DFT results

compound & system & functional & remark & result \\
\hline
β-Si₃N₄(0001) with 6.0 NH₂/nm² and 6.0 NH/nm² & band of the Si-N stretch of NH2 bonded to Si (3 modes per cell) at the reacting site after the step N-H* + HfBr4 → N-HfBr3* + HBr, 1.5 nm² cell & r²SCAN+rVV10 & the product may have lower forms & bond length averaged over the stretching bonds 1.725 Å; Cartesian interatomic force constant along the bond 20.4 eV/Å² \\
clean Mo(110) surface & band of the Al-C stretch of CH3 bonded to Al (mixed with the rock of CH3 bonded to Al; one mode per cell) at the reacting site after the step AlMe2(OiPr) → AlMe(OiPr)* + Me*, 1.1 nm² cell & r²SCAN+rVV10 & the product may have lower forms & bond length averaged over the stretching bonds 1.959 Å; Cartesian interatomic force constant along the bond 11.5 eV/Å²; share of the assigned vibration in the band 63 % \\
amorphous SiO₂ with a surface OH density of 4.1 nm⁻² & band of the O-H stretch of hydrogen-bonded OH bonded to Si (the lower in wavenumber of 2 such; one mode per cell) at the reacting site after the step (O)2Hf(NEtMe)2* + H2O → (O)2Hf(NEtMe)(OH)* + HNEtMe (earlier: Hf(NEtMe)4 binds at O-H and loses NEtMe as HNEtMe, then the grafted group loses NEtMe as HNEtMe to another O-H), 1.5 nm² cell & rev-vdW-DF2 & one small patch, and a learned potential made the glass; the product may have lower forms & bond length averaged over the stretching bonds 0.997 Å \\
clean Ru(0001) surface & band of the symmetric C-H stretch of CH3 bonded to C (one mode per cell) at the reacting site before the step Et* → CH2=CH2* + H* (earlier: Et is adsorbed alone), 1.0 nm² cell & rev-vdW-DF2 & - & bond length averaged over the stretching bonds 1.104 Å \\
otherwise H-passivated (110) surface of Si & band of the Si-Cl stretch of Cl bonded to Si (one mode per cell) at the reacting site after the step SnCl4(g) → SnCl3* + Cl* (at two bonded surface atoms (bare Si and bare Si)), 1.3 nm² cell & PBEsol & the product may have lower forms & bond length averaged over the stretching bonds 2.083 Å \\
Ir(111), with a quarter layer of O in fcc hollows (2×2) & band of the symmetric C-H stretch of CH3 bonded to C (one mode per cell) at the reacting site after the step Ru(EtCp)2 → C14H17Ru* + H* (Ru(EtCp)2 dissociates at a C-H bond of an ethyl's CH3), 1.0 nm² cell & rev-vdW-DF2 & the product may have lower forms & bond length averaged over the stretching bonds 1.103 Å \\
aminated monoclinic-phase HfO₂(001) surface with 3.8 nm⁻² bridging NH₂ plus 3.8 nm⁻² bridging OH & band of the symmetric N-H stretch of NH2 bonded to two Hf (2 modes per cell) at the reacting site before the step N-H* + MoO2Cl2 → N-MoO2Cl* + HCl, 1.1 nm² cell & rev-vdW-DF2 & - & bond length averaged over the stretching bonds 1.023 Å \\
amorphous InGaZnO₄ with a surface OH density of 6.9 nm⁻² & band of the symmetric C-H stretch of CH3 bonded to Si (the higher in wavenumber of 2 such; one mode per cell) at the reacting site after the step O-H* + O-SiMe2(NMe2)* → (O)2SiMe2* + HNMe2 (earlier: SiMe2(NMe2)2 binds at O-H and loses NMe2 as HNMe2), 1.2 nm² cell & r²SCAN+rVV10 & one small patch, and a learned potential made the glass; the product may have lower forms & bond length averaged over the stretching bonds 1.094 Å; Cartesian interatomic force constant along the bond 30.1 eV/Å² \\
(101̄0) surface of AlN with one OH group bonded to each outermost aluminum and one hydrogen atom to each outermost nitrogen & band of the antisymmetric Al-N stretch of NH bonded to three Al (2 modes per cell) at the reacting site before the step O-H* + MoO2Cl2 → O-MoO2Cl* + HCl, 0.9 nm² cell & rev-vdW-DF2 & - & bond length averaged over the stretching bonds 1.892 Å \\
amorphous Al₂O₃ with a surface OH density of 7.2 nm⁻² & band of the Al-O stretch of OH bonded to Al (one mode per cell) at the reacting site before the step O-H* + SiMe3(NMe2) → O-SiMe3* + HNMe2, 1.1 nm² cell & PBEsol & one small patch, and a learned potential made the glass & bond length averaged over the stretching bonds 1.726 Å \\
(SH + H)/Ge(100)-(2×1) with one pair on every dimer and all pairs oriented alike along the row & band of the antisymmetric C-H stretch of CH3 bonded to N (the lower in wavenumber of 2 such; 9 modes per cell) at the reacting site after the step S-H* + Hf(NMe2)4 → S-Hf(NMe2)3* + HNMe2, 1.3 nm² cell & PBEsol & the product may have lower forms & bond length averaged over the stretching bonds 1.112 Å \\